SiO2 (amorphous, 4.1 surface OH per nm²), C atom (in a molecule with no bond to the surface; bonded to H, 2 C and Hf; one of 8 alike) of intact adsorbed Hf(MeCp)2Me(OMe), adsorption density 0.69 nm⁻²; PBEsol ΔSCF on r2SCAN+rVV10 geometries (remark: not checked against measurements; one small patch, and a learned potential made the glass; the surface is metastable, as it has a lower form); core-level C 1s binding-energy shift (relative to C bonded to H, 2 C and Hf in gaseous Hf(MeCp)2Me(OMe), 1.41, 1.42 and 2.52 Å from its heavy neighbours) 0.11 eV